First-principles data

| compound | system | theory | remark | result |
|---|---|---|---|---|
| amorphous InGaZnO4 | O atom (of a hydroxyl; neighbours Ga at 1.88 Å (which has 4 O), Zn at 2.09 Å (5 O), Zn at 2.25 Å (5 O); H at 0.974 Å; 0.97 Å from the defect) at interstitial H (charge +1; as a hydroxyl; nearest metals Ga at 2.4 Å, Zn at 2.5 Å, Zn at 2.7 Å, Zn at 2.8 Å and Ga at 3.0 Å) | HSE06 ΔSCF on r²SCAN geometries | a learned potential made the glass; without the cell's charged background, about 0.2 eV higher per unit of positive charge | O 1s XPS binding energy shift vs. the mean over O atoms in the defect-free film 1.93 eV |
| OH-terminated α-cristobalite SiO2(101) with 4.9 single Si-OH groups per nm² | band of the O-H stretch of weakly hydrogen-bonded OH bonded to Si (one mode per cell) at the reacting site before the step O-H* + Si(nPr)Cl3 → O-SiCl3* + C3H8, lateral cell size 1.6 nm² | r²SCAN+rVV10 | not checked against measurements | IR intensity per cell with the field normal to the surface 18 km/mol |
| clean Ru(0001) surface | etch step HF(g) → F (on 3 Ru) + H (on 3 Ru) (HF breaking its H-F bond), lateral cell area of 1.01 nm² | transition-state theory on r²SCAN+rVV10 | not checked against measurements | lg(r/s⁻¹) per free surface site at 25 °C, starting from the gas at a pressure of 1 Torr 4.5; lg(r/s⁻¹) per free surface site at 250 °C, starting from the gas at a pressure of 1 Torr 4.0; lg(r/s⁻¹) per free surface site at 600 °C, starting from the gas at a pressure of 1 Torr 3.9; log10 of the first-order rate constant in s⁻¹ for reaction of the adsorbed reactant at 25 °C 8.4; log10 of the first-order rate constant in s⁻¹ for reaction of the adsorbed reactant at 250 °C 9.9; log10 of the first-order rate constant in s⁻¹ for reaction of the adsorbed reactant at 600 °C 10.8 |